When C7H13IO5 [C2] is calculated with r2SCAN+rVV10, the I 5p orbital occupancy per atom is 5.0 and the occupied I 5p band centre relative to the VBM is -1.29 eV.